DFT results

compound; symmetry; system; functional; remark; result
diamond cubic silicon; Fd-3m, No. 227; substitutional Sb neighboring a C interstitial, charge 0, spin 1/2, about Cs symmetry, nucleus: Sb with 4 Si at 2.57 to 2.67 Å, part of the defect, 3.29 Å from the atom with the most spin; DD-PBE0 on HSE06 geometries; the isotropic part lacks core polarization; "isotropic part of the ¹²¹Sb hyperfine tensor 523 MHz; axial component (A∥ − A_iso)/2 of the antimony-121 hyperfine tensor -19.8 MHz"
4H-silicon carbide; P6_3mc, No. 186; Ti substituting for Si, 4H structure, k site of the Si sublattice, charge state 0, n_def = 1e20 cm⁻³; HSE06 (partly with r²SCAN force constants) + T-matrix and Boltzmann transport; "the same calculation in r2SCAN missed its lab check; from a small supercell, whose images affect the defect strongly"; "300 K lattice thermal conductivity k⊥c 266 W m-1 K-1; c-axis lattice thermal conductivity κL at room temperature 225 W m-1 K-1"
second transition state in the aqueous cleavage of the Si-H bond of Si(GeH3)2F-H (a cluster model of SiGe) by F⁻; -; "3 further explicit waters, etchant at 1 mol/L, associative path; at this point: Si-H breaks and H transfer"; B3LYP-D4/C-PCM; -; "length of the Si–H bond to the leaving group 2.094 angstrom; magnitude of the unstable-mode frequency 448 cm-1"
(010) 180° DW in polar Pca21-phase ZrO2; -; tetragonal pattern unchanged across the wall, polar layers staggered by half a cell, nonpolar axes a and b strained by 0% and +3%, respectively; r²SCAN+rVV10; not checked against measurements; "theoretical VBM–CBM gap (of a single domain, on the supercell's k-mesh) 4.31 eV; theoretical VBM–CBM gap (with the walls, on the supercell's k-mesh) 4.30 eV; E_VBM − E_VBM(single domain) 0.02 eV; CBM relative to the single-domain CBM 0.01 eV"